Formula	Space group	Case	Theory	Remark	Result
GaN (gallium nitride)	-	Cr_Ga defect, charge -1, spin 2, about C3v symmetry, nucleus: Ga with 4 N at 1.91 to 1.96 Å, 3.19 Å from the atom with the most spin, mean of 3 alike	HSE06	-	⁶⁹Ga nuclear quadrupole coupling eQV_zz/h -9.16 MHz; nuclear quadrupole coupling asymmetry η 0.15; atomic spin population (Voronoi partitioning) 0.004 electrons; local s-channel spin population (PAW-sphere projection) 0.001 electrons; p-projected spin magnetization within the atom's PAW sphere 0.001 electrons; d-orbital spin population in the atom's PAW sphere 0.001 electrons
Ta2C	P-3m1	Na migration by the vacancy mechanism, on Ta's site, paired with a vacancy of Ta	PBEsol on r2SCAN geometries	not checked against measurements; activation energies built on it missed their lab check	in-plane migration barrier, (001) plane 4.07 eV; upper bound on the barrier to 3D long-range migration, E_m 6.64 eV; E_saddle,max (solute hops) − E_min (solute–vacancy pair) 2.52 eV
hexagonal lanthanum oxide	-	(Y_La–H_i) defect complex, charge 0, spin 1/2, about Cs symmetry, nucleus: O with 1 Y at 2.24 Å, 3 La at 2.38 to 2.46 Å and 1 H at 2.56 Å, 2.56 Å from the atom with the most spin	r2SCAN on HSE06 geometries	this charge is never the stable one; in a test radical the isotropic part was over 25% off the all-electron value	¹⁷O isotropic hyperfine coupling constant -10.2 MHz; anisotropic ¹⁷O hyperfine coupling constant b (A∥ = a + 2b) -7.03 MHz
ferroelectric orthorhombic hafnium oxide	-	(Ta_Hf–H_i) defect complex, charge -3, C1 symmetry, local vibrational mode: the 3rd highest of 3	PBEsol at r2SCAN's lattice	its lab check passed, but had no case like this; may lie within the host's longitudinal optical band	wave number within the harmonic approximation 772 cm-1
InMe3 adsorbed on bare tetragonal SrTiO3(001), TiO2-ended	-	coverage 0.83 per nm², reacted: split into InCH3 (on O) and 2 × CH3 (on Ti), 2 In-C bonds opened	rev-vdW-DF2//r2SCAN+rVV10	not checked against measurements; the real surface's reconstruction is left out	adsorption energy of the reacted state relative to the gas-phase molecule (negative if exothermic) -1.34 eV
Mo((CH3)3CN)2(N(CH3)2)2 adsorbed on Mo(321) precovered with 5.4 CH3 per nm²	-	periodic surface cell of 1.67 square nanometres	rev-vdW-DF2	this method missed its lab check on clean surfaces; the layer rearranges into a higher form than its reference, and a lower one may exist; an adsorbed state may be short-lived; the search may have missed a lower arrangement of the layer	adsorption energy E_ads (negative = bound) -1.71 eV; shift in adsorption energy vs. the clean surface (positive if weaker) 2.90 eV
clean Ge(100)-p(2×2) with buckled dimers	-	N atom (in C8H24N4Ta; bonded to 2 C and Ta; N-C 1.44 to 1.46 Å, N-Ta 2.00 Å; one of 3 alike) of reacted Ta(NMe2)5 (split into C8H24N4Ta (on Ge) and C2H6N (on Ge)), at a coverage of 0.78/nm²	r2SCAN on r2SCAN+rVV10 geometries	other products may be lower	ground-state Bader charge of N -1.25 e; net Bader charge of the core-ionized nitrogen atom, core-hole charge included -1.20 e; number of electrons gained by the adsorbate on core-hole formation from Bader analysis, which overestimates the charge transfer 0.25
rutile TiO2 supercell (8 formula units) containing 1 interstitial H plus 1 Al substituting for Ti	-	coherent epitaxial (101) film on SnO2, most stable of the arrangements tested, P1 structure, in the ideal rutile frame	LDA	not checked against measurements; for one orientation of the dopants; the film keeps a shear from its dopants' order	cell parameter a 4.793 Å; b-axis length 4.647 Å; unit cell parameter c 2.889 Å
O vacancy with added 2 F near the interface of SiO2 on the polar faces of 4H-SiC	-	0.7 Å into a-SiO2 from interface 2, SiO2/4H-SiC(000-1) (C face)	HSE06	one site in one model; the defect moves or rebonds away from this site; its depth differs with its charge; not checked against measurements	passivation energy gain relative to 2 free F atoms (positive = bound), for charge -2 both with and without the added atoms 10.50 eV
hexagonal TiB2 (titanium diboride)	#191	AlB2-type, uniaxial tension along [0001], other stress components relaxed	r2SCAN	-	lateral strain ε_lat parallel to [2-1-10] at 15% axial extension -1.3 %; lateral strain ε_lat parallel to [2-1-10] at 17.5% axial extension -1.5 %; lateral strain ε_lat parallel to [2-1-10] at 20% axial extension -1.6 %; lateral strain ε_lat parallel to [2-1-10] at 22.5% axial extension -1.8 %; lateral strain ε_lat parallel to [2-1-10] at 25% axial extension -1.8 %
IrCp(CO)2 adsorbed on Ir(100)	-	-	optB88-vdW//rev-vdW-DF2	the same calculation in rev-vdW-DF2 missed its lab check on binding energies; an adsorbate's ring lies on the surface, and has nearly left its metal	Gibbs free energy change on adsorption (harmonic) at 200 °C and 10 Pa -3.07 eV; Gibbs free energy change on adsorption (harmonic) at 300 °C and 10 Pa -2.76 eV; Gibbs free energy change on adsorption (harmonic) at 400 °C and 10 Pa -2.46 eV
otherwise H-covered Si(001)-2×1	-	gain peak (mostly the symmetric N-H stretch of NH2 bonded to Ge) in the infrared difference spectrum (after less before, reacting groups only, field normal to the surface, 20 cm-1 line width) of the step NH3(g) → NH2* + H* (at the two atoms of one dimer (bare Ge and bare Ge)), 2.4 nm² cell	r2SCAN+rVV10	not checked against measurements; the product may have lower forms	per-cell gain in infrared absorption intensity, given as that of one equally tall line 2.2 km/mol
amorphous Ga-Zn-O with Ga:Zn = 1:5	-	O atom (bonded to 4 Zn at 1.86 to 2.06 Å), non-defective cell, melt-quench realization 4	HSE06 on r2SCAN geometries	such values missed their lab check; a learned potential made the glass	¹⁷O quadrupolar coupling constant C_Q 2.20 MHz
Si3N4(10-10) (β phase, NH2: 4.5 nm⁻², NH: 4.5 nm⁻²)	-	C atom (bonded to 3 H and Al; C-Al 1.98 Å) of intact adsorbed AlMe2Cl, at a coverage of 0.76/nm²	r2SCAN+rVV10	-	length of the shortest carbon–hydrogen bond 1.09 Å; length of the longest carbon–hydrogen bond 1.10 Å; vertical offset Δz from the highest non-H atom of the pre-adsorption surface 1.0 Å
Ru(0001), with a quarter layer of O in hcp hollows (2×2)	-	band of the symmetric C-H stretch of CH2 bonded to C and Zn (mixed with the C-H stretch of CH3 bonded to C; one mode per cell) at the reacting site after the step ZnEt2 → ZnEt* + Et*, slab model with a cell area of 1.0 nm²	PBEsol	the product may have lower forms	d_avg of the bonds involved in the stretching mode 1.105 Å
Pb-for-Sn substitution in a freestanding 1T-phase SnSe2 monolayer	-	-	dielectric-dependent range-separated hybrid r2SCAN	such values missed their lab check	ε(0/−) − E_v 1.72 eV; E_c − ε(0/−) 0.64 eV; vacuum-referenced (0/-1) charge transition level -5.33 eV
tetragonal PbTiO3	P4mm	interstitial Pd	r2SCAN with HSE06 band edges	a lower state may be missing; a charge may not be stable	zero-phonon line energy E_ZPL for capture of a hole by the defect with charge +1 1.99 eV; relaxation energy for hole capture in charge state +1 1.00 eV; average phonon energy for hole capture in charge state +1 60 meV; lower-bound Huang-Rhys factor for capture of a hole by the defect with charge +1 16.7; classical barrier height E_b for nonradiative h⁺ capture at q = +1 0.25 eV; photoluminescence linewidth at 300 K for recombination of a valence-band hole with the defect in charge state +1 0.63 eV
diffusion of the interstitial B along the Σ5 (310)[001] symmetric tilt grain boundary in θ-CuAl2	-	-	r2SCAN	not checked against measurements; some host atoms leave their sites in the lowest form	migration barrier E_m, [001] direction 0.61 eV
Ni2Al3	P-3m1	free-standing 1.06 nm diameter [0001] nanowire, 32 atoms per repeat, as Al19Ni13	PBEsol on rescaled r2SCAN geometries	-	g(E_F), electronic density of states per atom at the Fermi level 0.641 states/(eV atom)
anatase TiO2	I41/amd	Y on Ti's site next to Y on Ti's site, charge -1, spin 1/2, about C1 symmetry, nucleus: O with 2 Ti at 2.05 to 2.25 Å and 1 Y at 2.37 Å, with the most spin	r2SCAN on HSE06 geometries	-	C_Q(¹⁷O) -14.1 MHz; atomic spin population (Voronoi partitioning) 0.858 electrons
ferroelectric Pca2_1 Hf0.5Zr0.5O2(001) film sandwiched between Mo(110) electrodes under short-circuit conditions	-	8 cation planes thick, ordered alloy, bcc Mo strained to fit the film, abrupt single-domain model, polarization counted from cubic fluorite, polarized from bottom to top, one added H atom between cation planes 7 and 8 from the bottom, one per 79 Å², neutral cell, planes counted from the interface the polarization points away from	r2SCAN+rVV10	not checked against measurements	average cation charge from Bader analysis in cation layer 1 2.45 e; average cation charge from Bader analysis in cation layer 2 2.67 e; average cation charge from Bader analysis in cation layer 3 2.67 e; average cation charge from Bader analysis in cation layer 4 2.67 e; average cation charge from Bader analysis in cation layer 5 2.67 e; average cation charge from Bader analysis in cation layer 6 2.67 e
cubic NiSi2 (nickel disilicide)	#225	vacancy-mediated migration of iridium, from substitutional Ir on the Si sublattice plus an Si vacancy, the most stable pair having Ir on an Ni site	r2SCAN	not checked against measurements; may not be converged with the cell's size; the host rearranges differently round the pair and the lone vacancy	impurity–vacancy binding energy (positive if attractive) -0.08 eV
InAlP2:Sn (P-4m2, [Sn] = 6.8×10²⁰ cm⁻³, 6.25% of In sites)	-	ordered alloy, periodically repeated neutral dopants, lattice constants fixed at the undoped r2SCAN values, no SOC	HSE06 on r2SCAN geometries	not checked against measurements; unreliable, as the coarse k-mesh may polarize the carriers falsely; its carriers are neither clearly free nor bound	VBM spin splitting (minority − majority) 0.015 eV; E_c(minority spin) − E_c(majority spin) 0.029 eV
amorphous In-Ga-O with In:Ga = 1:5	-	Ga atom (bonded to 5 O; 2.80 Å from the defect) at interstitial H (charge -1; as H on metal; nearest metals Ga at 1.5 Å, Ga at 2.7 Å, Ga at 2.8 Å, Ga at 2.9 Å and Ga at 3.1 Å)	LAK on r2SCAN geometries	such values missed their lab check; a learned potential made the glass; usually not the lowest form at this charge; the sign means little, as η is near 1	nuclear quadrupole coupling constant C_Q of ⁷¹Ga -25.2 MHz
α-cristobalite SiO2(101) slab with 4.9 single Si–OH groups per square nanometer of surface	-	reaction O-SiF3* + H2O → O-SiF2(OH)* + HF (co-reactant's ligand exchange; following O-H* + SiF4 → O-SiF3* + HF; the grafted Si is bonded to one O of the surface), computational cell spanning 1.63 nm^2	transition-state theory on HSE06-D3(BJ)//r2SCAN+rVV10 with a ωB97M-V cluster correction	r2SCAN+rVV10 missed its lab check on barriers; a higher saddle may lie on the way	log10 k for the surface reaction of the adsorbed reactant (k in s⁻¹, 300 °C) 3.9; log10 k for the surface reaction of the adsorbed reactant (k in s⁻¹, 400 °C) 5.0
GaAs (gallium arsenide)	-	(C_As–Ga_As) defect complex, charge 0, spin 1/2, about Cs symmetry, nucleus: Ga with 4 As at 2.45 to 2.48 Å, 6.04 Å from the atom with the most spin, mean of 2 alike	PBEsol on HSE06 geometries	probably depends on the cell's size	atomic spin population (Voronoi partitioning) 0.012 electrons
unmodified TiN (100) surface	-	ordered monolayer of the carboxylic acid C12H22O2 (R-COOH → RCOO* + ½ H2, R = undec-10-enyl), 3.74 molecules/nm², 1 per cell	BEEF-vdW on rev-vdW-DF2 geometries	not checked against measurements	per-molecule reaction energy ΔE_r (from the uncoated surface and gaseous reactant, ΔE_r < 0 favorable) -2.82 eV; WF of the uncoated surface 3.15 eV
InAlP2 (P-4m2) containing 1.4×10²¹ Be atoms/cm³ in place of 12.5% of the In atoms	-	ordered alloy, neutral dopants in a periodic supercell, undoped r2SCAN lattice parameters	r2SCAN	not checked against measurements	direction-averaged linear strain of the lattice at zero stress -0.961 %; strain along the c axis if the cell were allowed to relax -0.754 %; lattice strain perpendicular to the c axis upon cell relaxation -1.064 %; doping-induced linear strain coefficient β (ε = βN) -7.06 Å³; calculated lattice-strain component of ΔE_g upon doping -0.061 eV
cubic BN (boron nitride)	#216	B knock-on, single 39.1 eV recoil event, 4 N nearest neighbours, 184-atom supercell at 0 K, initial velocity ~3° from [111] and 3° from the vector to one of those neighbours, aimed to miss the N atom 1.6 Å ahead by 0.1 Å	r2SCAN molecular dynamics	-	PE at 23.12 fs, referenced to the perfect lattice 24.57 eV; PE at 35.03 fs, referenced to the perfect lattice 29.48 eV; PE at 51.66 fs, referenced to the perfect lattice 25.23 eV; PE at 78.57 fs, referenced to the perfect lattice 24.94 eV; PE at 114.45 fs, referenced to the perfect lattice 22.61 eV
reaction 1/2 [ScI3]2(g) + 7/2 Si2Cl6(g) → ScSi(s) + 3 SiCl4(g) + 3 SiCl3I(g)	-	-	ωB97M(2) with measured sublimation enthalpies and rev-vdW-DF2's formation energy of the solid	the same calculation in ωB97M-V missed its lab check	change in enthalpy on reaction, ΔH, at 298 K 0.73 eV
clean Ag(111)	-	ordered monolayer of the amine C18H39N (R-NH2 → RNH2*, R = octadecyl), 4.63 molecules/nm², 1 per cell	r2SCAN+rVV10 on rev-vdW-DF2 geometries	this kind of calculation missed its lab check; such changes were mostly too negative	work function change upon coating -2.46 eV
Nb at the coincidence interface of Ru(0001) with bcc Ta(110)	-	one solute atom per 0.76 nm², matched at 6:5 surface cells, rotated by 19.5°, Ta strained by 0.2% and -1.8%	r2SCAN	this method missed its lab check; an idealized interface, with no sites tried inside the Ta; the conductor would break within itself first	Rice-Wang strengthening energy per solute atom (positive = strengthening, negative = embrittling), solute remaining on the Ta surface 1.77 eV; segregation-induced change in ideal work of fracture per unit area, solute ending up on the Ta fracture surface 0.37 J/m^2